Relaxed structures from a DFT study of the reaction Sn(NMe2)4 → Sn(NMe2)3* + NMe2* (dissociative adsorption) on bare monoclinic HfO2(-111)

They can include metastable forms and reference structures, such as a clean host or a free molecule. Learned potentials proposed many of the starting structures, and made any amorphous part.

A slab (C8H24Hf36N4O72Sn), relaxed in r2SCAN+rVV10 with the first 36 atoms held:
145
Lattice="11.8704 0 0 -4.9449 11.0328 0 0 0 27.5" pbc="T T F"
O 7.925 3.174 6
O 2.319 6.852 6
O -3.286 10.529 6
O 10.59 0.415 6.448
O 4.985 4.093 6.448
O -0.62 7.771 6.448
O 4.385 0.5 6.553
O -1.22 4.177 6.553
O 5.045 7.855 6.553
O 8.164 0.628 6.949
Hf 9.442 2.306 6.904
O 2.559 4.306 6.949
Hf 3.837 5.984 6.904
O -3.046 7.983 6.949
Hf -1.768 9.662 6.904
O 1.771 1.988 7.136
O 8.036 5.665 7.136
O 2.431 9.343 7.136
Hf 3.791 2.556 7.16
Hf -1.815 6.234 7.16
Hf 4.451 9.911 7.16
Hf 6.25 0.095 7.445
Hf 0.579 0.316 7.425
Hf 0.645 3.773 7.445
Hf 6.844 3.994 7.425
Hf 6.91 7.45 7.445
Hf 1.239 7.671 7.425
O 5.826 2.099 7.943
O 0.221 5.776 7.943
O 6.486 9.454 7.943
O -0.571 2.208 8.154
O 5.695 5.886 8.154
O 0.089 9.564 8.154
O 8.513 3.061 8.492
O 2.908 6.738 8.492
O -2.697 10.416 8.492
O 3.742 2.879 9.128
O -1.872 6.585 9.132
O 4.387 10.25 9.137
O 6.641 0.172 9.507
O 1.03 3.854 9.494
O 7.303 7.536 9.509
O 0.231 0.259 9.733
O 6.495 3.938 9.74
O 0.894 7.637 9.732
Hf 5.506 2.01 10.028
Hf -0.133 5.713 10.04
Hf 6.116 9.395 10.078
O 4.214 0.436 10.224
O -1.395 4.114 10.184
O 4.869 7.772 10.182
Hf -0.287 2.233 10.257
Hf 5.987 5.926 10.261
Hf 0.378 9.615 10.3
Hf 8.54 3.536 10.489
Hf 2.934 7.204 10.47
Hf -2.673 10.884 10.488
O 9.645 1.681 10.57
O 4.036 5.346 10.567
O -1.569 9.039 10.577
Hf 2.766 3.757 10.717
Hf 8.44 0.055 10.807
Hf -2.817 7.43 10.762
O 1.765 1.831 11.042
O 8.026 5.526 11.052
O 2.426 9.187 11.073
O 7.223 1.891 11.294
O 1.609 5.607 11.259
O -3.977 9.274 11.305
O 4.522 2.886 11.636
O -1.078 6.572 11.65
O 5.155 10.209 11.666
O -0.27 2.724 12.253
O 5.993 6.397 12.274
O 0.405 10.053 12.33
O 8.795 3.57 12.581
O 3.171 7.24 12.587
O -2.353 10.935 12.65
O 2.42 3.712 12.794
O -3.154 7.358 12.887
O 3.078 11.021 12.943
Hf 2.137 9.08 13.242
Hf 1.368 1.803 13.303
Hf 7.597 2.008 13.327
Hf 7.663 5.449 13.315
Hf 1.982 5.685 13.31
Hf -3.63 9.369 13.331
O 0.23 0.119 13.562
Hf 4.45 3.288 13.581
O 6.47 3.795 13.625
Hf -1.161 6.838 13.707
Hf -1.231 3.46 13.827
O 0.073 5.132 13.761
O 0.902 7.471 13.811
O 5.682 1.487 13.896
Hf 5.084 7.15 13.869
O 6.383 8.811 13.872
Hf -0.618 10.984 13.858
Hf 5.123 10.601 13.976
O 9.439 1.712 14.239
O 3.851 5.292 14.219
O 3.238 1.785 14.265
O 9.496 5.272 14.309
O 3.892 8.909 14.306
O -1.658 8.961 14.27
O 0.312 2.618 14.751
O 6.596 6.262 14.773
O 1.016 9.91 14.824
H -3.137 10.149 16.031
N 5.38 10.619 16.041
N -0.979 7.008 16.086
Sn -0.129 8.932 16.11
H -2.98 7.719 16.209
N -1.129 10.808 16.186
H 2.006 0.854 16.321
H 5.211 8.533 16.335
H 10.346 1.658 16.376
H 0.876 6.024 16.35
H -0.555 4.992 16.498
H 9.098 6.017 16.577
C -2.541 10.896 16.563
H 5.644 0.695 16.699
C -0.146 5.981 16.728
C -2.323 7.003 16.705
H 4.215 1.746 16.799
C 5.672 9.415 16.787
H 2.77 9.669 16.756
C 10.56 0.731 16.898
H 6.755 9.207 16.867
C 4.593 0.735 16.985
H -0.265 0.786 17.245
H -2.691 10.721 17.636
N 1.119 8.761 17.703
H 9.927 0.678 17.799
H -0.112 6.097 17.815
H -2.284 7.239 17.775
C 2.368 9.493 17.755
H 5.289 9.484 17.815
H 4.508 0.531 18.06
H 3.11 8.907 18.313
H 2.272 10.466 18.265
H -0.414 8.032 18.954
C 0.559 8.527 19.017
H 1.219 7.879 19.611
H 0.417 9.458 19.59

A slab (C8H24Hf36N4O72Sn), relaxed in r2SCAN+rVV10 with the first 36 atoms held:
145
Lattice="11.8704 0 0 -4.9449 11.0328 0 0 0 27.5" pbc="T T F"
O 7.924 3.174 6
O 2.319 6.852 6
O -3.286 10.529 6
O 10.59 0.416 6.448
O 4.985 4.093 6.448
O -0.62 7.771 6.448
O 4.385 0.5 6.553
O -1.22 4.177 6.553
O 5.045 7.855 6.553
O 8.164 0.628 6.949
Hf 9.442 2.306 6.904
O 2.559 4.306 6.949
Hf 3.837 5.984 6.904
O -3.046 7.983 6.949
Hf -1.768 9.662 6.904
O 1.771 1.988 7.136
O 8.036 5.665 7.136
O 2.431 9.343 7.136
Hf 3.79 2.556 7.16
Hf -1.815 6.234 7.16
Hf 4.451 9.911 7.16
Hf 6.25 0.095 7.445
Hf 0.579 0.316 7.425
Hf 0.645 3.773 7.445
Hf 6.844 3.994 7.425
Hf 6.91 7.45 7.445
Hf 1.239 7.671 7.425
O 5.826 2.098 7.943
O 0.221 5.776 7.943
O 6.486 9.454 7.943
O -0.571 2.208 8.154
O 5.695 5.886 8.154
O 0.09 9.564 8.154
O 8.513 3.06 8.492
O 2.908 6.738 8.492
O -2.697 10.416 8.492
O 3.741 2.879 9.128
O -1.871 6.584 9.132
O 4.387 10.25 9.137
O 6.641 0.172 9.507
O 1.03 3.853 9.494
O 7.303 7.536 9.509
O 0.231 0.259 9.734
O 6.495 3.937 9.74
O 0.893 7.636 9.732
Hf 5.506 2.01 10.028
Hf -0.132 5.713 10.04
Hf 6.116 9.395 10.078
O 4.214 0.435 10.225
O -1.395 4.114 10.185
O 4.869 7.771 10.184
Hf -0.287 2.233 10.257
Hf 5.987 5.926 10.262
Hf 0.377 9.615 10.3
Hf 8.54 3.535 10.489
Hf 2.934 7.204 10.47
Hf -2.673 10.884 10.488
O 9.644 1.681 10.57
O 4.036 5.346 10.566
O -1.569 9.039 10.577
Hf 2.766 3.757 10.718
Hf 8.439 0.055 10.807
Hf -2.817 7.43 10.762
O 1.765 1.83 11.042
O 8.026 5.525 11.052
O 2.425 9.187 11.072
O 7.223 1.891 11.294
O 1.609 5.606 11.258
O -3.977 9.274 11.304
O 4.523 2.886 11.636
O -1.078 6.572 11.651
O 5.155 10.209 11.667
O -0.27 2.722 12.254
O 5.993 6.393 12.275
O 0.405 10.052 12.33
O 8.794 3.57 12.582
O 3.172 7.238 12.586
O -2.354 10.934 12.65
O 2.42 3.711 12.794
O -3.155 7.358 12.886
O 3.078 11.021 12.942
Hf 2.136 9.08 13.241
Hf 1.367 1.802 13.304
Hf 7.596 2.007 13.327
Hf 7.663 5.449 13.316
Hf 1.982 5.684 13.31
Hf -3.631 9.367 13.331
O 0.23 0.118 13.568
Hf 4.45 3.287 13.582
O 6.47 3.794 13.628
Hf -1.16 6.839 13.706
Hf -1.232 3.46 13.827
O 0.073 5.131 13.761
O 0.902 7.47 13.808
O 5.681 1.486 13.895
Hf 5.084 7.149 13.87
O 6.383 8.81 13.871
Hf -0.619 10.983 13.858
Hf 5.122 10.599 13.973
O 9.439 1.712 14.24
O 3.85 5.291 14.221
O 3.237 1.784 14.266
O 9.497 5.273 14.31
O 3.89 8.909 14.304
O -1.658 8.958 14.269
O 0.311 2.619 14.752
O 6.597 6.262 14.774
O 1.017 9.911 14.825
H -3.136 10.129 16.029
N 5.375 10.606 16.04
N -0.967 7.006 16.088
Sn -0.124 8.933 16.113
H -2.966 7.719 16.227
N -1.134 10.805 16.182
H 1.992 0.837 16.313
H 0.892 6.029 16.339
H 5.163 8.526 16.345
H 10.375 1.645 16.37
H -0.533 4.991 16.491
H 9.11 6.013 16.579
C -2.547 10.883 16.558
H 5.628 0.716 16.694
C -0.127 5.981 16.722
C -2.308 6.997 16.714
H 4.185 1.747 16.798
H 6.736 9.163 16.838
C 5.657 9.398 16.783
H 2.756 9.737 16.776
C 10.569 0.715 16.897
C 4.577 0.741 16.982
H -0.258 0.754 17.251
H -2.696 10.71 17.632
N 1.126 8.772 17.707
H 9.929 0.676 17.794
H -0.088 6.093 17.809
H -2.264 7.224 17.786
C 2.348 9.549 17.771
H 5.3 9.479 17.82
H 4.497 0.533 18.056
H 3.103 8.99 18.338
H 2.213 10.519 18.279
H -0.383 7.982 18.948
C 0.568 8.517 19.017
H 1.25 7.898 19.616
H 0.384 9.442 19.59
